{"compound": "near-interface Si dangling bond backed by three C, SiO2 on 4H-SiC(1-100)", "system": "0.3 Å into the 4H-SiC from interface 2, total charge 0, reaction: Si• + H2 → Si-H + H", "method": "DFT-r2SCAN", "remark": "one path at one site in one model; the end was held apart, and is no minimum; the same calculation in HSE06 missed its lab check", "reaction energy (final less initial state) [eV]": 0.75}
{"compound": "a Si dangling bond (backed by one Ge, one O and one Si) near the interface of HfO2/SiO2 on Si0.75Ge0.25(001) strained to Si", "system": "0.6 Å into the Si0.75Ge0.25 from interface 1, the upper (001) face of Si0.75Ge0.25 against SiO2, total charge 0, reaction: Si• + HCl → Si-Cl + H", "method": "LC-ωPBE", "remark": "one path at one site in one model; the molecule starts bonded to another atom; the released atom ends up bonded, not free; an end point may not be fully relaxed; the products have a lower arrangement; not checked against measurements", "reaction energy (final less initial state) [eV]": 0.69}
{"compound": "a Si dangling bond (backed by two N and one O) near the interface of Si4O5N2 on Si(001)", "system": "1.9 Å into the amorphous Si4O5N2 from interface 1, total charge 0, reaction: Si-H + NH3 → Si-NH2 + H2", "method": "DFT-HSE06", "remark": "one path at one site in one model; an end point may not be fully relaxed; the path dips below its start; not checked against measurements", "reaction energy (final less initial state) [eV]": -0.14}
{"compound": "regular Si-O bond near the interface of SiO2 on Si(001)", "system": "0.7 Å into the amorphous SiO2 from interface 1, total charge 0, reaction: among the atoms of Si-O + H2, a step that breaks H-H and forms Si-H and O-H", "method": "DFT-r2SCAN", "remark": "one path at one site in one model; not checked against measurements", "reaction energy (final less initial state) [eV]": 1.71}
{"compound": "ordinary near-interface As–As bond in Al2O3/In0.5Ga0.5As(001) (As-terminated substrate)", "system": "1.2 Å into the In0.5Ga0.5As from interface 2, the lower As-terminated (001) face of In0.5Ga0.5As against Al2O3, total charge 0, reaction: As-As + H2O → As-OH + H-As", "method": "HISS", "remark": "one path at one site in one model; an end point may not be fully relaxed; the end is hardly a minimum; the path dips below its start; not checked against measurements", "reaction energy (final less initial state) [eV]": 0.67}
{"compound": "an O vacancy near the interface of amorphous SiO2 on amorphous InGaZnO4 (model 2)", "system": "2.1 Å into the amorphous InGaZnO4 from interface 2, total charge +1, reaction: H in the O vacancy → the vacancy + H on a nearby anion", "method": "DFT-r2SCAN", "remark": "one path at one site in one model; an end point may not be fully relaxed; may include a change elsewhere in the stack; the reactants have a lower arrangement; the end differs between HSE06 and r2SCAN; not checked against measurements", "reaction energy (final less initial state) [eV]": 0.39}
{"compound": "a regular Ge-Ge bond near the interface of nitrided GeO2 on Ge(001)", "system": "1.1 Å into the Ge from interface 2, total charge 0, reaction: among the atoms of Ge-Ge + HF, a step that breaks Ge-Ge and F-H and forms Ge-H, Ge-H and Ge-F", "method": "HISS", "remark": "one path at one site in one model; not checked against measurements", "reaction energy (final less initial state) [eV]": 0.79}
{"compound": "an O vacancy near the interface of monoclinic HfO2(001) on amorphous SiO2", "system": "2.2 Å into the amorphous SiO2 from interface 1, total charge 0, reaction: among the atoms of Si-Si + HF, a step that breaks Hf-F, O-Si, Si-F, Si-O and Si-H and forms Si-H and Si-F", "method": "RPBE", "remark": "one path at one site in one model; not checked against measurements", "reaction energy (final less initial state) [eV]": 1.26}
{"compound": "V_N near the Si3N4/GaN interface on the polar faces of GaN", "system": "1.2 Å into the amorphous Si3N4 from interface 1, the Ga face, (0001), of GaN against Si3N4, total charge +2, reaction: H in the N vacancy → the vacancy + H on a nearby anion", "method": "DFT-HSE06", "remark": "one path at one site in one model; the products have a lower arrangement; not checked against measurements", "reaction energy (final less initial state) [eV]": 0.12}
{"compound": "N dangling bond bonded to three Ga, close to the interface of SiO2 on polar GaN faces", "system": "0.8 Å into the GaN from interface 2, the N face, (000-1), of GaN against SiO2, total charge 0, reaction: N• + H2 → N-H + H", "method": "r2SCAN+rVV10", "remark": "one path at one site in one model; not checked against measurements", "reaction energy (final less initial state) [eV]": -0.35}
{"compound": "regular silicon-silicon bond near the interface of SiO2 on Si0.75Ge0.25(001) biaxially strained to match silicon", "system": "1.6 Å into the Si0.75Ge0.25 from interface 1, total charge 0, reaction: Si-Si + HCl → Si-Cl + H-Si", "method": "DFT-HSE06", "remark": "one path at one site in one model; not checked against measurements", "reaction energy (final less initial state) [eV]": 0.49}
{"compound": "non-defect Al-O bond near the interface of a-In3GaZn2O8 covered by a-Al2O3", "system": "0.0 Å into the amorphous Al2O3 from interface 1, total charge 0, reaction: among the atoms of Al-O + H2, a step that breaks In-O, In-O, Zn-O, O-Al, O-Al, Al-O and H-H and forms Ga-H, Ga-O, In-H, Zn-O, Zn-O, O-Al, O-H and Al-O", "method": "DFT-HSE06", "remark": "one path at one site in one model; may include a change elsewhere in the stack; not checked against measurements", "reaction energy (final less initial state) [eV]": 0.36}